First-principles data

## WMoNiRu [Pmmm]
r2SCAN results
rigidity modulus: 127 GPa
modulus of elasticity in tension: 332 GPa
transverse contraction ratio: 0.31
mass density: 13.2 g/cc
incompressibility K: 292 GPa
elastic anisotropy index Aᵁ: 1.7

## Rb3(B12H12)Cl [R-3m]
r2SCAN results
rigidity modulus: 11.6 GPa
modulus of elasticity in tension: 28.6 GPa
transverse contraction ratio: 0.23
mass density: 2.17 g/cc
incompressibility K: 17.6 GPa
elastic anisotropy index Aᵁ: 0.22

## Ca8AgSn2 [C2/m]
r2SCAN results
rigidity modulus: 15.2 GPa
modulus of elasticity in tension: 38.4 GPa
transverse contraction ratio: 0.26
mass density: 3.09 g/cc
incompressibility K: 25.2 GPa
elastic anisotropy index Aᵁ: 2.3

## Ba5Ir2O9 [P321]
r2SCAN results
rigidity modulus: 36.8 GPa
modulus of elasticity in tension: 96.4 GPa
transverse contraction ratio: 0.31
mass density: 7.60 g/cc
incompressibility K: 83.5 GPa
elastic anisotropy index Aᵁ: 0.64

## Ni5Ir4 [I4/mmm]
r2SCAN results
rigidity modulus: 134 GPa
modulus of elasticity in tension: 347 GPa
transverse contraction ratio: 0.29
mass density: 15.9 g/cc
incompressibility K: 274 GPa
elastic anisotropy index Aᵁ: 0.42

## Co4B6O13 [I-43m]
r2SCAN+U results
rigidity modulus: 93.8 GPa
modulus of elasticity in tension: 243 GPa
transverse contraction ratio: 0.29
mass density: 4.02 g/cc
incompressibility K: 197 GPa
elastic anisotropy index Aᵁ: 0.04

## K3Au3Bi2 [R-3m]
r2SCAN+rVV10 results
rigidity modulus: 11.9 GPa
modulus of elasticity in tension: 30.7 GPa
transverse contraction ratio: 0.29
mass density: 7.78 g/cc
incompressibility K: 24.3 GPa
elastic anisotropy index Aᵁ: 0.91

## Ta2MoB2 [P4/mbm]
r2SCAN results
rigidity modulus: 217 GPa
modulus of elasticity in tension: 522 GPa
transverse contraction ratio: 0.20
mass density: 13.1 g/cc
incompressibility K: 294 GPa
elastic anisotropy index Aᵁ: 0.05

## Ti4MoIr3 [I4/mmm]
r2SCAN results
rigidity modulus: 85.2 GPa
modulus of elasticity in tension: 228 GPa
transverse contraction ratio: 0.34
mass density: 12 g/cc
incompressibility K: 230 GPa
elastic anisotropy index Aᵁ: 0.88

## LaPd2In2 [P21/m]
r2SCAN results
rigidity modulus: 14.2 GPa
modulus of elasticity in tension: 40.3 GPa
transverse contraction ratio: 0.43
mass density: 8.40 g/cc
incompressibility K: 89.7 GPa
elastic anisotropy index Aᵁ: 4.0

## Mg3Ag3Zn2Ga [P-62m]
r2SCAN results
rigidity modulus: 31.7 GPa
modulus of elasticity in tension: 83.2 GPa
transverse contraction ratio: 0.31
mass density: 6.45 g/cc
incompressibility K: 73.0 GPa
elastic anisotropy index Aᵁ: 0.28

## LaPdAgAl2 [P4/nmm]
r2SCAN results
rigidity modulus: 28.9 GPa
modulus of elasticity in tension: 78.2 GPa
transverse contraction ratio: 0.35
mass density: 6.56 g/cc
incompressibility K: 89.2 GPa
elastic anisotropy index Aᵁ: 0.57